Relaxed structures from a DFT study of the ligand transfer F* + Sn(acac)2 → acac* + SnF(acac), which hands acac to a top Hf atom (originally bonded to 5 F and 3 O) on fluorinated monoclinic HfO2(-111), with 18.3 F per nm²

They can include metastable forms and reference structures, such as a clean host or a free molecule. Learned potentials proposed many of the starting structures, and made any amorphous part.

A slab (C10F48H14Hf36O52Sn), relaxed in r2SCAN+rVV10 with the first 48 atoms held:
161
Lattice="11.8704 0 0 -4.9449 11.0328 0 0 0 30" pbc="T T F"
F 9.338 1.95 6.002
F 3.736 5.632 6
F -1.868 9.308 6
F 6.496 1.331 6.55
F 0.893 5.012 6.549
F 7.156 8.689 6.55
F 2.478 2.904 6.79
F 8.741 6.584 6.793
F 3.136 10.257 6.793
F -0.059 2.375 6.91
F 6.208 6.051 6.912
F 0.603 9.726 6.913
F 7.902 3.656 7.112
F 2.297 7.333 7.113
F -3.308 11.009 7.113
F 10.588 0.273 7.436
F 4.982 3.952 7.436
F -0.624 7.63 7.437
O 4.238 0.622 7.831
Hf 9.644 2.478 7.787
O -1.368 4.301 7.831
Hf 4.039 6.155 7.787
O 4.898 7.978 7.832
Hf -1.566 9.832 7.787
Hf 6.326 0.195 8.047
Hf 0.721 3.875 8.045
Hf 6.986 7.552 8.046
Hf 3.796 2.488 8.232
Hf -1.809 6.166 8.234
Hf 4.457 9.844 8.233
F 8.348 0.873 8.5
F 2.743 4.551 8.499
F -2.862 8.229 8.502
Hf 0.484 0.349 8.714
Hf 6.749 4.027 8.713
Hf 1.143 7.705 8.713
F 1.806 2.053 8.871
O 5.873 2.157 8.941
F 8.072 5.729 8.873
O 0.267 5.835 8.941
F 2.467 9.407 8.875
O 6.533 9.512 8.942
O -0.677 2.062 9.205
O 5.588 5.74 9.205
O -0.017 9.419 9.206
O 8.494 3.226 9.455
O 2.889 6.904 9.455
O -2.716 10.583 9.456
O 3.813 2.89 10.188
O -1.799 6.577 10.176
O 4.467 10.251 10.187
O 6.607 0.213 10.528
O 1.01 3.881 10.509
O 7.246 7.574 10.488
O 0.208 0.253 10.822
O 6.474 3.919 10.819
O 0.865 7.59 10.81
Hf 5.494 1.978 11.126
Hf -0.12 5.663 11.126
Hf 6.138 9.336 11.141
O 4.216 0.408 11.324
Hf -0.288 2.321 11.283
O -1.394 4.1 11.264
Hf 5.973 5.995 11.284
O 4.852 7.773 11.287
Hf 0.37 9.658 11.283
O 9.635 1.698 11.449
Hf 8.544 3.485 11.506
O 4.013 5.348 11.51
Hf 2.92 7.132 11.489
O -1.592 9.031 11.47
Hf -2.688 10.795 11.495
Hf 8.393 0.125 11.744
Hf 2.771 3.784 11.748
Hf -2.851 7.483 11.723
O 8.011 5.546 11.95
O 1.793 1.829 11.984
O 2.408 9.165 11.973
O -3.987 9.26 12.345
O 7.279 1.93 12.37
O 1.624 5.566 12.381
O 4.448 2.848 12.702
O -1.152 6.562 12.678
O 5.077 10.222 12.729
O -0.192 2.632 13.341
O 5.967 6.225 13.324
O 0.32 9.744 13.346
O 8.921 3.844 13.611
O 3.229 7.32 13.603
O -2.392 10.932 13.59
O -3.26 7.31 13.837
O 2.903 10.888 13.794
O 2.412 3.596 13.917
Hf 1.512 1.718 14.033
F 6.44 3.734 13.989
Hf 7.726 5.478 14.045
F 0.08 0.14 14.058
Hf 2.102 9.051 14.055
O 9.541 1.563 14.182
F 5.561 1.09 14.262
F 0.784 7.309 14.302
F 6.157 8.497 14.259
F -0.187 4.969 14.508
Hf 7.553 1.853 14.571
Hf 2.036 5.56 14.612
Hf 4.511 3.264 14.723
Hf -1.284 6.925 14.723
Hf -3.744 9.278 14.721
Hf 4.987 10.768 14.742
O 4.073 5.166 14.866
Hf -1.385 3.183 15.02
Hf 4.862 7.016 15.033
O -1.661 8.846 14.991
Hf -0.772 10.603 14.984
F 3.343 1.598 15.116
F 3.899 9.106 15.319
F 9.305 5.513 15.477
F 0.648 2.447 15.685
F 6.561 5.779 15.69
F 1.038 9.616 15.697
F 8.517 3.112 15.919
F 2.797 7.029 15.918
F -2.988 10.785 15.916
F 8.061 0.534 16.045
F 6.059 2.6 15.974
F 6.435 10.004 15.984
F 8.065 8.071 16.218
F 1.597 4.839 16.313
O 10.457 1.342 16.389
F -0.462 6.854 16.462
F 3.741 3.324 16.664
F 4.446 0.195 16.816
O -1.045 4.011 16.868
F 5.199 7.51 16.851
C 10.552 1.255 17.68
H 4.482 10.476 17.834
C -0.837 3.655 18.068
H 7.696 2.792 18.22
H 6.191 10.305 18.204
H 2.614 6.661 18.317
C 5.329 10.965 18.317
Sn 3.277 2.203 18.415
H 7.803 4.561 18.435
C -0.986 2.33 18.497
H 5.832 5.813 18.712
C 7.367 3.639 18.819
C 5.873 3.694 18.832
H 0.629 4.941 18.818
C 5.222 4.929 18.829
H -0.974 5.65 18.772
O 5.292 2.545 18.888
C -0.431 4.734 19.006
C 3.854 5.121 19.043
H 4.063 7.263 19.138
O 2.995 4.17 19.17
C 3.293 6.498 19.159
H 10.056 0.058 19.375
H -0.892 2.132 19.555
H 7.72 3.483 19.843
H -0.554 4.448 20.048
H 2.7 6.57 20.073

A slab (C10F48H14Hf36O52Sn), relaxed in r2SCAN+rVV10 with the first 48 atoms held:
161
Lattice="11.8704 0 0 -4.9449 11.0328 0 0 0 30" pbc="T T F"
F 9.338 1.95 6.002
F 3.736 5.632 6
F -1.868 9.308 6
F 6.496 1.331 6.55
F 0.893 5.012 6.549
F 7.156 8.689 6.55
F 2.478 2.904 6.79
F 8.741 6.584 6.793
F 3.136 10.257 6.793
F -0.059 2.375 6.91
F 6.208 6.051 6.912
F 0.603 9.726 6.913
F 7.902 3.656 7.112
F 2.297 7.333 7.113
F -3.308 11.009 7.113
F 10.588 0.273 7.436
F 4.982 3.952 7.436
F -0.624 7.63 7.437
O 4.238 0.622 7.831
Hf 9.644 2.478 7.787
O -1.368 4.301 7.831
Hf 4.039 6.155 7.787
O 4.898 7.978 7.832
Hf -1.566 9.832 7.787
Hf 6.326 0.195 8.047
Hf 0.721 3.875 8.045
Hf 6.986 7.552 8.046
Hf 3.796 2.488 8.232
Hf -1.809 6.166 8.234
Hf 4.457 9.844 8.233
F 8.348 0.873 8.5
F 2.743 4.551 8.499
F -2.862 8.229 8.502
Hf 0.484 0.349 8.714
Hf 6.749 4.027 8.713
Hf 1.143 7.705 8.713
F 1.806 2.053 8.871
O 5.873 2.157 8.941
F 8.072 5.729 8.873
O 0.267 5.835 8.941
F 2.467 9.407 8.875
O 6.533 9.512 8.942
O -0.677 2.062 9.205
O 5.588 5.74 9.205
O -0.017 9.419 9.206
O 8.494 3.226 9.455
O 2.889 6.904 9.455
O -2.716 10.583 9.456
O 3.809 2.886 10.191
O -1.798 6.574 10.177
O 4.47 10.253 10.185
O 6.607 0.217 10.526
O 1.012 3.879 10.513
O 7.248 7.579 10.495
O 0.209 0.254 10.822
O 6.472 3.918 10.818
O 0.864 7.584 10.811
Hf 5.493 1.98 11.129
Hf -0.123 5.659 11.125
Hf 6.138 9.339 11.143
O 4.218 0.409 11.319
Hf -0.282 2.318 11.297
O -1.391 4.097 11.269
Hf 5.972 5.992 11.281
O 4.851 7.772 11.282
Hf 0.368 9.658 11.279
O 9.637 1.697 11.454
Hf 8.545 3.485 11.506
O 4.007 5.344 11.506
Hf 2.923 7.129 11.48
O -1.597 9.034 11.471
Hf -2.688 10.807 11.5
Hf 8.389 0.126 11.738
Hf -2.851 7.485 11.723
Hf 2.772 3.769 11.758
O 8.012 5.543 11.942
O 1.785 1.829 12.007
O 2.411 9.167 11.957
O 7.276 1.934 12.373
O 1.621 5.553 12.391
O -3.984 9.273 12.357
O 4.448 2.849 12.711
O -1.155 6.558 12.68
O 5.065 10.215 12.726
O 5.969 6.218 13.312
O 0.318 9.721 13.336
O -0.189 2.63 13.36
O 8.924 3.851 13.609
O 3.215 7.316 13.589
O -2.363 10.974 13.59
O -3.269 7.306 13.83
O 2.896 10.887 13.787
O 2.409 3.579 13.939
F 0.056 0.138 14.038
F 6.437 3.724 14.024
Hf 7.726 5.476 14.041
Hf 2.099 9.047 14.039
Hf 1.515 1.708 14.089
F 5.541 1.079 14.239
O 9.526 1.57 14.181
F 6.154 8.483 14.239
F 0.771 7.315 14.282
F -0.175 4.977 14.529
Hf 7.538 1.844 14.573
Hf 2.021 5.568 14.573
Hf 4.502 3.273 14.742
Hf -1.294 6.942 14.718
Hf -3.767 9.287 14.704
Hf 4.967 10.773 14.736
O 4.055 5.187 14.789
Hf -1.396 3.183 15.023
Hf 4.855 7.02 15.009
O -1.695 8.864 14.972
Hf -0.768 10.606 14.978
F 3.355 1.632 15.249
F 3.903 9.086 15.308
F 9.307 5.521 15.472
F 0.617 2.46 15.707
F 6.547 5.779 15.674
F 1.071 9.638 15.678
F 8.492 3.111 15.921
F 2.749 7.019 15.895
F -3.118 10.865 15.855
F 8.058 0.516 16.04
F 6.039 2.527 15.985
F 6.383 9.982 15.979
F 8.036 8.087 16.206
F 1.637 4.808 16.321
O 10.435 1.341 16.389
F -0.454 6.872 16.45
F 3.877 3.562 16.705
O -1.068 4.018 16.874
F 5.104 7.375 16.873
F -0.645 10.935 16.857
C 10.475 1.259 17.683
H 4.438 10.455 17.822
H 1.692 0.574 18.149
C -0.942 3.66 18.084
H 6.143 10.316 18.207
H 7.327 2.694 18.296
C 5.27 10.962 18.313
Sn 3.315 4.798 18.368
C 10.746 2.341 18.51
H 0.039 5.462 18.581
O 2.444 2.981 18.989
C 2.182 0.654 19.123
C 3.068 1.855 19.1
O 5.141 3.974 19.086
C -0.644 4.754 19.051
H 4.818 0.685 19.217
C 4.451 1.699 19.181
C 6.86 2.384 19.235
C 5.404 2.719 19.165
H -1.57 5.304 19.247
H -2.212 10.769 19.309
H 9.985 0.048 19.37
H 7.035 1.321 19.387
H 10.806 2.147 19.571
H 1.4 0.791 19.873
H 7.329 2.962 20.033
H -0.247 4.375 19.991
